First-principles data

Task: estimate the HSE06 hybrid DFT result for Fe3CoPd2Ni6 [P4mm] (+1.5% equibiaxial strain in (110)).
Answer: calculated band gap 0.00 eV